Simulation summary

Formula; Symmetry; System; Functional; Remark; Result
HfCp2Me2 adsorbed on bare Ru(0001); -; coverage 0.99 per nm², reacted: split into HfC11H13 (on Ru) and CH3 (on Ru), 1 Hf-C bond opened and 1 Hf-H bond formed; r2SCAN+rVV10; "this method missed its lab check; other products may be lower"; reactive adsorption energy from the gas (negative if exothermic) -3.02 eV
bare amorphous InGaZnO4; -; "surface Ga atom (bonded to 4 O, and to O of the adsorbate; 2.2 Å below the adsorbate-free surface's top heavy atom) beside intact adsorbed MoO2Cl2, coverage 0.86 per nm²"; r2SCAN ΔSCF on r2SCAN+rVV10 geometries; "its lab check passed, but had no case like this; one small patch, and a learned potential made the glass; partly dissociated, with a bond stretched by over 18%; its calibration, in a metal, may not carry over; at best metastable, as a reacted form is lower"; Ga 2p3/2 binding energy (referenced to the vacuum level of the adsorbate-free surface, calibrated to one measured line) 1123.61 eV
θ-CuAl2; I4/mcm; Cd on Cu's site; DFT-PBEsol; not checked against measurements; "V_rel 13.7 Å3; biaxial strain coefficient of the formation energy, (001) plane, tensile strain positive -99 meV/%; dE_f/dε (uniaxial stress ∥ [100], tensile ε > 0) -32 meV/%"
non-crystalline In-Zn oxide of metal composition In:Zn = 1:1; -; "O atom (bonded to 3 In; to 3 In and 1 Zn without the defect; 2.91 Å from the defect) at interstitial H (charge +1; as a hydroxyl; nearest metals In at 2.6 Å, In at 2.6 Å, In at 2.7 Å, In at 2.8 Å and In at 2.8 Å)"; DFT-r2SCAN; "such values missed their lab check; a learned potential made the glass; includes a lasting rearrangement of the glass"; "¹⁷O quadrupole coupling constant (C_Q) 5.08 MHz; electric field gradient asymmetry parameter 0.47"